Formula & System & Method & Remark & Fermi contact hyperfine constant of ⁷⁵As [MHz] & Axial component T of the As-75 hyperfine tensor (A∥ = a_iso + 2T) [MHz] \\
\hline
gallium monoarsenide (GaAs) & gallium-on-arsenic antisite defect complexed with a gallium-on-arsenic antisite defect, charge 0, spin 1, about Cs symmetry, nucleus: As with 4 Ga at 2.44 to 2.46 Å, 4.11 Å from the atom with the most spin, mean of 2 alike & r²SCAN on HSE06 geometries & the ground state is unsure; the isotropic part lacks core polarization; in a test radical the isotropic part was over 25% off the all-electron value & 18.9 & 7.40 \\